Calculated properties

When MgPt6Zn8 in R-3 is calculated with r2SCAN, the hyperbolic window width is 0.00 eV and the ⟨ε2^inter⟩ (800–2500 nm) is 41. When monoclinic As2Na3O14Sb3 in P21/c, No. 14 is calculated with r2SCAN, the pressure coefficient of the band gap dE_g/dP is 102 meV/GPa, the calculated band gap volume deformation potential is -9.37 eV, the calculated volume deformation potential of the minimum direct band gap is -10.5 eV and the hydrostatic bulk modulus is 92.2 GPa. When hexagonal Ga2Np in P6/mmm, No. 191 is calculated with r2SCAN, the 6d-projected electron count per Np site in the occupied bands is 2.3, the occupied Np 6d band center relative to the Fermi level is -2.13 eV, the 5f-projected electron count per Np site in the occupied bands is 4.0, the occupied Np 5f band center relative to the Fermi level is -0.83 eV, the 4s-projected electron count per Ga site in the occupied bands is 0.9 and the occupied Ga 4s band center relative to the Fermi level is -6.88 eV. We ran r2SCAN on tetragonal AgIn3Zr12 in P4/mmm, No. 123 and found that its compression modulus is 100 GPa. When BaLa3Ru in C2/m is calculated with r2SCAN, the reflectivity at 450 nm is 52 %, the reflectivity at 550 nm is 52 %, the reflectivity at 633 nm is 54 % and the reflectivity at 650 nm is 54 %. We ran r2SCAN on K4CaSi3O9 in Ama2 and found that its average net Bader charge per K atom is 0.85 e, its average net Bader charge per Ca atom is 1.64 e, its average net Bader charge per Si atom is 3.30 e and its average net Bader charge per O atom is -1.66 e. When tetragonal BrClEu2O2Zn in I4mm, No. 107 is calculated with HSE06, the calculated direct gap Eg^dir is 2.42 eV. We ran r²SCAN + SOC on K3B6O10Cl in R3m and found that its r²SCAN bandgap including SOC is 6.09 eV. When C18H12O6Si in P-1 is calculated with r²SCAN+rVV10, the 2p-projected electron count per O site in the occupied bands is 4.5 and the O 2p-band center vs. VBM (occupied states) is -3.43 eV. When triclinic C4H16B5NO11 in P1, No. 1 is calculated with r²SCAN+rVV10, the convex hull distance ΔE_hull is 43 meV/atom, the cohesive energy of the solid is 4.93 eV per atom and the density is 1.53 g/cm³. When monoclinic Ca8InRh2 in C2, No. 5 is calculated with r2SCAN, the volume per atom is 31.9 Å3/atom. When orthorhombic Ba2In2O10SSi3 in Pca21, No. 29 is calculated with r2SCAN, the bulk/shear modulus ratio is 2.02, the compressional wave velocity is 5.58 km/s, the shear sound velocity is 3.05 km/s, the average sound velocity is 3.40 km/s, the Debye temperature is 410 K and the κL,min is 1.1 W m⁻¹ K⁻¹. We ran r2SCAN on hexagonal CaGaPd in P-62m, No. 189 and found that its optical absorption per unit volume of a small spherical particle in water between 400 and 700 nm is 27 μm²/μm³ and its optical absorption per unit volume of a small spherical particle in water between 700 and 1350 nm is 5.3 μm²/μm³. When triclinic C16H16O5S in P-1, No. 2 is calculated with r²SCAN+rVV10, the volume per atom is 9.3 Å3/atom. We ran r2SCAN on V3W3Mo2 in Immm and found that its hyperbolic window width is 0.00 eV and its ⟨ε2^inter⟩ (800–2500 nm) is 38. When HfTa2Co9 in R-3m is calculated with r2SCAN, the 5d-projected electron count per Hf site in the occupied bands is 3.1, the occupied Hf 5d band center relative to the Fermi level is -2.90 eV, the 5d-projected electron count per Ta site in the occupied bands is 4.1, the occupied Ta 5d band center relative to the Fermi level is -2.62 eV, the 3d-projected electron count per Co site in the occupied bands is 7.8 and the occupied Co 3d band center relative to the Fermi level is -2.82 eV.